formula  space group  system  functional  remark  result
gas-phase dissociation GeH2(NHMe2) → GeH(NHMe2) + H  -  -  B2GP-PLYP-D3(BJ)//ωB97X-D3(BJ)  not checked against measurements  ΔE_diss(0 K) 2.95 eV
gaseous AlMe(iPr)  -  name: isopropyl(methyl)aluminium  binary-encounter-Bethe (BEB) theory on Hartree-Fock orbitals with an ωB97M-V threshold  not checked against measurements  total ionization cross section at an incident electron energy of 50 eV 14.5 Å²; total ionization cross section at an incident electron energy of 70 eV 15.0 Å²; total ionization cross section at an incident electron energy of 100 eV 14.2 Å²; total ionization cross section at an incident electron energy of 200 eV 10.9 Å²; total ionization cross section at an incident electron energy of 500 eV 6.21 Å²; total ionization cross section at an incident electron energy of 1000 eV 3.72 Å²
4H-SiC  P63mc  Ge on C's site, 4H polytype, hexagonal (h) C site, charge +2, 2 unpaired electrons  GGA-PBEsol  its small supercell probably lowers the symmetry; rough, as its electronic state depends on the k-points; the force constants are rough; sensitive to a small gap between the defect's levels  Ge self-force constant along the softest principal axis 15.0 eV/Å²; on-site force constant of Ge along the intermediate principal axis 16.3 eV/Å²; Ge self-force constant along the stiffest principal axis 22.1 eV/Å²
alpha-quartz SiO₂  -  Fe_Si defect, charge +1, spin 3/2, about C2 symmetry, nucleus: Fe with 4 O at 1.69 Å, part of the defect and with the most spin  DD-PBE0 on HSE06 geometries  transition-metal guests' couplings missed their lab check; the orbital term is left out, and may be large  isotropic hyperfine constant a of iron-57 -11.2 MHz; axial component T of the ⁵⁷Fe hyperfine tensor (A∥ = a_iso + 2T) -2.68 MHz
the gas-phase dissociative ionization e⁻ + Hacac → CH3CCHC(O)CH3 + OH⁺ + 2 e⁻  -  parent molecule: acetylacetone (enol)  CCSD(T)//ωB97X-D3(BJ)  -  Eth (thermochemical, 0 K) 18.01 eV
splitting of surface-bound Ir(C₂H₄)₂(acac) into Ir(C₂H₄)₂* and acac* at Ir(111)  -  acac: acetylacetonate  rev-vdW-DF2  it probably has a faster way to split; DFT didn't follow the whole path  breaking Ir-O bond distance at the TS 2.61 Å; magnitude of the TS imaginary frequency with the slab atoms held fixed 35 cm-1; transition-state net Bader charge of the adsorbate -0.27 e; ZPE difference between transition state and initial state -0.06 eV
Al₃Sc  Pm-3m  Cᵢ defect  LAK + defect scattering theory  not checked against measurements  dilute-limit defect resistivity per at.% 13.9 μΩ cm per at.%
polar orthorhombic (Pca21) Hf0.5Zr0.5O2 with Mn on 3.12% of the cation sites and compensating vacancies on 1.56% of the O sites  -  stress-free, one quasi-random Zr16Hf15MnO63 cell, lowest unconstrained path found for polarization reversal in 32 formula units  r²SCAN  not checked against measurements  switching barrier Eb 47.5 meV per formula unit
planar-constrained hexagonal h-GaN with 16.7% of the cations replaced by Y  -  clamped to the wurtzite phase's (0001) plane at -2% biaxial strain, one quasi-random Ga40Y8N48 cell  r2SCAN+rVV10  -  mean Ga charge state from Bader partitioning, positive for electron loss 1.63 e; mean Y charge state from Bader partitioning, positive for electron loss 2.01 e; mean N charge state from Bader partitioning, positive for electron loss -1.69 e
amorphous ternary oxide containing indium and zinc in a mole ratio of 2 to 1  -  O atom (bonded to 3 In and 1 Zn; 3.71 Å from the defect) at an O vacancy holding two H (charge 0; as two H on metals; the missing O was bonded to 4 In; nearest metals In at 2.1 Å, In at 2.2 Å, In at 2.7 Å, In at 3.0 Å and In at 3.5 Å)  r²SCAN  not checked against measurements; a learned potential made the glass; the structure isn't a minimum in HSE06; with the core hole its sign may differ  initial-state O 1s binding energy relative to the average for oxygen in the defect-free film -0.04 eV; initial-state chemical shift of the O 1s XPS binding energy from the same atom's defect-free value 0.05 eV
hexagonal La₂O₃  P-3m1  Vac_O–Vac_O, charge +1, spin 1/2, on the O site with 6 La at a mean 2.73 Å and the O site with 4 La at a mean 2.39 Å, about Cs symmetry, nucleus: O with 6 La at 2.55 to 2.80 Å, 6.18 Å from the atom with the most spin, mean of 2 alike  r2SCAN on HSE06 geometries  -  oxygen-17 quadrupole coupling constant (QCC) 0.36 MHz; local spin population from Voronoi analysis 0.006 electrons
H-transfer step from adsorbed CCCHCHO to the Cu(111) surface, CCCHCHO* → CCCHCO* + H*  -  -  rev-vdW-DF2  -  breaking C-H bond distance at the TS 1.90 Å; magnitude of the TS imaginary frequency with the slab atoms held fixed 323 cm-1; transition-state net Bader charge of the adsorbate -0.77 e; ZPE difference between transition state and initial state -0.19 eV